Simulation summary

crystal	symmetry	system	method	remark	result
hexagonal ErFe₃Co₂	P6/mmm, hexagonal	-	DFT (r2SCAN)	4f moments left out	largest atomic magnetic moment 2.82 μB; spontaneous magnetization 1.48 T; magnitude of the spin polarization at the Fermi level 51 %; min(E_non-FM) − EFM 124 meV per magnetic atom
MgHf3N4	R-3m	(01-18) surface	DFT (r2SCAN)	-	E_vac − EF 2.03 eV